According to rev-vdW-DF2, gaseous CdC14H28N2S4, the monomer of Cd2(C7H14NS2)4 (C7H14NS2 has SMILES CC(C)N(C(=S)[S-])C(C)C) (from the crystal, s.g. P21/c, 2 f.u./primitive cell) has a magnitude of the molecular dipole of 0.07 D and a lowest harmonic frequency of 13 cm-1. At the PBEsol level, the band of the Co-S stretch of S bonded to C and three Co (mixed with the skeletal bend at S bonded to C and three Co; skeletal bend at Co bonded to 9 Co and S; the higher in wavenumber of 2 such; one mode per cell) at the reacting site after the step EtSH → SEt* + H* (EtSH dissociates at a bond to H) on bare Co(0001) (0.8 nm² cell) (remark: such values missed their lab check in r2SCAN+rVV10; the product may have lower forms) shows a ν̃_harm of 386 cm-1. According to r2SCAN with semicore states, an O atom (bonded to 2 In, 1 Ga and 1 Zn at 1.86 to 2.22 Å) in amorphous In-Ga-Zn oxide (In:Ga:Zn = 3:1:1) (defect-free, quenched sample 6) (remark: such values missed their lab check; a learned potential made the glass) has a NQCC C_Q for ¹⁷O of -1.97 MHz. At the r2SCAN on HSE06 geometries level, the (Ge_Al–S_N) defect complex in aluminium nitride (AlN) (charge -1, spin 1/2, about Cs symmetry, nucleus: S with 3 Al at 2.18 to 2.20 Å and 1 Ge at 2.52 Å, part of the defect, 2.52 Å from the atom with the most spin) shows a ∫(ρ↑ − ρ↓) dV over the atom's Voronoi cell of 0.132 electrons. At the PBE0-D3(BJ) on r2SCAN+rVV10 geometries level, one Ne atom in amorphous-phase ZrSiO₄ (lowest-energy interstitial site of one cell, centre 2.82 Å from the nearest pristine host atom, shortest contact with the host Ne···O 2.83 Å) (remark: not checked against measurements; a learned potential made the glass) shows an incorporation energy E_inc (free-gas reference, negative means bound) of -0.06 eV. At the PBEsol level, the Br adatom on the (110) surface of molybdenum (Mo) [Im3̄m] (Br adsorbed at the step of unreconstructed vicinal (5 4 1̄), binding to 2 Mo on the terrace and 1 at the foot of the step, 11.5 Å wide terraces, one Br every 8.1 Å along the [11̄1] step direction) (remark: not checked against measurements; on a coarse k-mesh; may be a saddle) shows a relative energy (lowest-energy step site set to zero) of 0.51 eV. According to r²SCAN, the point defect Sn_La in hexagonal lanthanum(III) oxide [P3̄m1] (N↑ − N↓ equivalent to 0 μB at q = +1 and 1 μB at q = 0, higher-lying local minimum at q = +1) (remark: one charge is never the lowest (negative U); such barriers missed their lab check, and real ones can be far lower) has a ΔEb for electron capture, q = +1 (classical, from potential energy curves along the configuration coordinate) of 0.15 eV and a non-radiative electron-capture barrier by Marcus theory, starting from charge state +1 of 0.18 eV. According to HSE06, Si on Hf's site in HfSiO4 [I41/amd] (net spin 1 μB at charge -1 and 0 μB at charge -2) (remark: such values missed their lab check) has an emission linewidth at 0 K for hole capture by the -2 charge state of 0.65 eV. At the r2SCAN+rVV10 level, the reaction Si-O + HCl → Si-Cl + H-O of one molecule with one Si-O bond in amorphous Si4O5N2 (mean over 3 typical bonds) (remark: barely checked against measurements; a learned potential made the glass; probably about 0.2 eV too low, to judge by coupled cluster on molecules; many such bonds gave no path; at some sites the attacked bond doesn't fully break; at some sites a higher saddle may lie on the way) shows an energy of the activated complex relative to the free gas and the bare glass of 1.66 eV and an energy barrier relative to the most stable pre-reaction complex at the bond of 1.25 eV. According to r2SCAN+rVV10, a top Al atom (originally bonded to 6 F) carrying 2 C2H5 (the surface has 2 F fewer) on 6-coordinate surface site on α-AlF₃(011̄2) (1.92 nm² slab cell) (remark: a state may be metastable) has a Bader partial charge on the aluminum atom of 2.50 e, an overall QTAIM (Bader) charge of the ligands of -1.46 e, an outward shift of the Al atom of 0.95 Å, a minimum Al-surface bond length of 1.79 Å and a number of remaining Al–surface bonds of 3. According to RPBE//rev-vdW-DF2, SiH4 adsorbed on Si-terminated NbSi2(10-12) precovered with 5.2 I per nm² (1.53 nm² cell) (remark: the same calculation in rev-vdW-DF2 missed its lab check on clean surfaces; the layer rearranges into a higher form than its reference, and a lower one may exist; an adsorbed state may be short-lived) has an adsorption energy penalty vs. the clean surface (positive = weaker binding) of 0.53 eV. According to DD-PBE0 on HSE06 geometries, the (Mg_Si–Si_N) defect complex in beta-trisilicon tetranitride (-2 charge state, spin-1/2, at the N site with 3 Si neighbors at an average distance of 1.74 Å, near-Cs symmetry) has a net unpaired spin on all magnesium atoms combined of 0.11 electrons, a net unpaired spin on all nitrogen atoms combined of 0.28 electrons and a net unpaired spin on all silicon atoms combined of 0.61 electrons. According to r2SCAN+rVV10, a single Ru adatom on Cl-covered Pt(111) (θ_Cl = 0.25 ML) (remark: not checked against measurements; the adatom is metastable, as it's lower once it enters or rearranges the surface; it may sink or react before it hops; it has partly or wholly broken a bond of the surface; functionals disagree on its spin; the slab's magnetism may be an artefact; the clean slab's structure differs between functionals; the added element's arrangement is assumed) has an adatom migration barrier for hopping in the most favourable direction of 0.380 eV. According to HSE06-D3(BJ)//r2SCAN+rVV10 with a ωB97M-V cluster correction, the etch step (*Si)(*SiH)2Si• + IF5(g) → (*Si)(*SiH)2SiF + IF4(g) (the dangling bond taking F from IF5) on Si(110) with a single hydrogen atom chemisorbed on each first-layer silicon atom (A_cell = 1.25 nm²) (remark: not checked against measurements) has a ΔE_ads prior to reaction (< 0 when bound) of -0.37 eV and a ΣE(isolated products) − ΣE(isolated reactants) of -1.82 eV. According to HSE06, the point defect Mn_Zr in hafnium zirconate (HfZrO₄) [Cmmm] has a distance between Mn and its nearest neighbor O in the +3 charge state of 1.82 Å, a displacement of Mn from the lattice site in charge state +3 of 0.09 Å, a distance between Mn and its nearest neighbor O in the +2 charge state of 1.90 Å, a displacement of Mn from the lattice site in charge state +2 of 0.01 Å, a distance between Mn and its nearest neighbor O in the +1 charge state of 1.85 Å and a displacement of Mn from the lattice site in charge state +1 of 0.14 Å. According to LDA, sphalerite-type ZnO with La occupying 8.33% of the cation sublattice and compensating vacancies occupying 4.17% of it (0 GPa, Zn₄₂La₄O₄₈ quasirandom supercell, single configuration) (remark: not checked against measurements) has a unit-cell parameter a of 4.538 Å. At the r2SCAN+rVV10 level, Br adsorbed on clean Al(100), coverage 12.6 nm⁻² (1.27 nm² slab cell) (remark: a rebuilt layer, which a real surface needn't reach) shows a q_Br from Bader charge analysis, averaged over added Br with 1 Al in the first coordination shell of -0.79 e and an average Br–Al bond length of added Br bonded to 1 Al of 2.256 Å. At the HISS level, a near-interface Si dangling bond (back bonds to two Si, one O) with S added, HfO₂/SiO₂ on Si(001) (0.5 Å inside the Si from interface 4, where its bottom (001) surface meets SiO₂) (remark: one site in one model; the site was built around H, so may be tight; a lower structure may be missing; its depth differs with its charge; not checked against measurements) shows a S binding energy at fixed charge state q = -1 (free-atom reference, positive = bound) of 4.73 eV, a dissociation energy to release a free S atom with the Fermi level at midgap of Si (positive if bound) of 3.98 eV and a sulfur binding energy referenced to the free atom for a Fermi level at the silicon conduction band edge (positive when bound) of 4.68 eV. According to harmonic transition-state theory on r2SCAN+rVV10//rev-vdW-DF2, Ru(CH₂CHCHCH₂)(CO)₃* dissociation into Ru(CO)₃* and CH₂CHCHCH₂* on H-precovered Ru(0001) (10.1 H/nm²) (slab cell with a surface area of 1.59 nm²) (remark: the same calculation in rev-vdW-DF2 missed its lab check on clean surfaces' barriers; the barrier may be too high, as the path starts above the reactants' lowest state; the search may have missed a lower arrangement of the layer; no saddle was found on the path; may be too fast, as any rise to the separated fragments isn't counted) has a decadic logarithm of the reactive sticking coefficient at 300 °C in the absence of blocking by the layer of 0.0. At the RPBE//rev-vdW-DF2 level, the reaction Si3H8* → SiH3SiHSiH3* + H* on Ni/Si-terminated NiSi(111) precovered with 1.3 iPr-amd per nm² (1.54 nm² cell, iPr-amd: N,N'-diisopropylacetamidinate) (remark: a lower path, on which other bonds change too, may exist) shows a saddle-point energy with respect to the gaseous reactant of 1.41 eV. At the r²SCAN level, Co_i in amorphous AlN (q = -1, ensemble mean over amorphous models, lowest-energy site in each) (remark: a learned potential made the glass) shows a QTAIM charge of Co of -0.72 e and a net spin magnetization of 1.3 μ_B. At the LDA level, HfO₂ (polar orthorhombic, No. 29) doped with Y on 3.12% of cation sites and H on 1.56% of anion sites (stress-free, one Hf₃₁YO₆₃H SQS, monodomain, 1 = long axis, 3 = polarization direction with fluorite as the nonpolar reference) (remark: not checked against measurements) shows an elastic stiffness coefficient c44 (Voigt notation) of 94 GPa, an elastic stiffness coefficient c55 (Voigt notation) of 98 GPa and an elastic stiffness coefficient c66 (Voigt notation) of 139 GPa. At the ωB97X-D3(BJ) level, the gas-phase reaction of tetracarbonyl(cyclopentadienyl)tantalum with CH₃OH to form Ta(CH₃O)(CO)₄ and cyclopentadiene shows a Ta–C bond distance (reacting bond, first reactant) of 2.39 Å, a MBO of the reacting Ta–C bond in reactant 1 of 1.89, a net charge on the Ta atom in reactant 1 by Hirshfeld partitioning of 0.17 e, a R_H–O (reacting bond in reactant 2) of 0.96 Å and a second-reactant Mayer bond order for the H–O bond that undergoes reaction of 0.98. At the r2SCAN ΔSCF on r2SCAN+rVV10 geometries level, a surface Zn atom (bonded to 3 O, and to O of the adsorbate; 1.4 Å below the adsorbate-free surface's top heavy atom) beside the adsorbed product of the step OH* + EtOH → OEt* + H2O on hydroxyl-terminated wurtzite ZnO(0001) with bridging OH at a surface density of 5.6 nm⁻² (adsorbed at a surface density of 0.92 × 10¹⁴ per cm²) (remark: the slab has an unscreened polarization field; the product may have lower forms) shows a Zn 2p3/2 core-level shift from the substrate line (final-state part only) of 0.09 eV. At the HSE06 level, an O vacancy with added H near the Si₄O₅N₂/Si(001) interface (d_int = 1.5 Å (in a-Si₄O₅N₂, from interface #1)) (remark: one site in one model; one charge is only metastable; the passivant doesn't stay bonded at the defect; its rebonding leaves an atom further out short of a bond; this method missed its lab check) shows an Et − Ev (+1/0), Si of 1.41 eV. At the r2SCAN+rVV10 level, the reaction Fe* + 3 F* + 3 CH4(g) → Fe vacancy + Fe(CH3)3(g) + 3 HF(g) at a top Fe atom (originally bonded to 5 F) on FeF₃(011̄2) at its fivefold site (1.33 nm² slab cell) (remark: this method missed its lab check on which materials etch) shows an energy change of the overall reaction per etched atom of 9.48 eV. At the DD-PBE0 on HSE06 geometries level, the (Sc_Si–Oᵢ) defect complex in 4H-carborundum (4H polytype, charge 0, spin 1/2, on the quasi-cubic site of Si, about Cs symmetry, nucleus: Si with 4 C at 1.84 to 1.93 Å, 4.8 Å from the atom with the most spin) shows a ∫(ρ↑ − ρ↓) dV over the atom's Voronoi cell of 0.008 electrons. According to r2SCAN+rVV10, the P21/c monoclinic phase of Hf₀.₅Zr₀.₅O₂ with Ti dopants occupying 12.5% of cation sites (+2% biaxial strain relative to the polar phase's (111) plane, lowest-energy orientation for this phase, one Hf₁₄Zr₁₄Ti₄O₆₄ SQS cell) (remark: not checked against measurements) has an average clamped static dielectric constant of 22.9, a static κ normal to the film at fixed strain, with the long axis about 55° and the 2-fold axis about 55° off the film normal and the normal in the obtuse angle of 24.5, a mean high-frequency relative permittivity of 5.13, a smallest principal component of the clamped static dielectric tensor of 17.9, an intermediate principal value of the clamped static dielectric tensor of 25.2 and a largest principal low-frequency dielectric constant, clamped (fixed strain) of 25.6. At the ωB97M-V/SMD//B3LYP-D4 level, the aqueous cleavage of the Zr-N bond of ZrF3-NH2 (a cluster model of the oxidised surface of a nitride of Zr) by HCl (3 further explicit waters, etchant at 1 mol/L, its parts already together, a path on which the metal first binds the new group) (remark: this method missed its lab check; the change with temperature is unreliable; the metal has fewer neighbors than in many solids, so may react far more easily than its film; the metal may hold too few waters; ωB97M-V's barriers on metals are below measured ones) shows a Gibbs free energy of activation ΔG‡ at 80 °C for the greatest climb from the reactants or any previously reached minimum of 45.2 kJ/mol and a log₁₀(k_TST/s⁻¹) per bond (80 °C, [preassociated etchant] = 1 M) of 6.2. According to r2SCAN+rVV10, the reaction W-O + H2O → W-OH + H-O of one molecule with one W-O bond in amorphous-phase WO₃ (initial adsorbate-free structure, one representative bond, r = 1.83 Å, attacked atom W (neighbors O ×6), leaving atom O (neighbors W ×2, bond angle 112°)) (remark: a learned potential made the glass; its cells are open ones, with large voids) has a net Bader charge of the tungsten atom under attack of 2.98 e and a partial charge (Bader) on the leaving O of -1.06 e. According to detailed balance with unit sticking on rev-vdW-DF2, CH₃NCH₂ on the (101) face of Al/Cu-terminated θ-CuAl₂ (remark: this method missed its lab check on binding energies) has a log10(k_des/s⁻¹) at 200 °C of 1.9, a log10(k_des/s⁻¹) at 300 °C of 4.7 and a log10(k_des/s⁻¹) at 400 °C of 6.6. At the r²SCAN level, O on S's site next to Ti on Mo's site in 2H-MoS2 [P63/mmc] (2H polytype, at the measured lattice, charge 0, atom: Ti with 1 O at 2.00 Å and 5 S at 2.42 to 2.44 Å, part of the defect) shows a net Bader charge on Ti in the ground state of 1.70 e.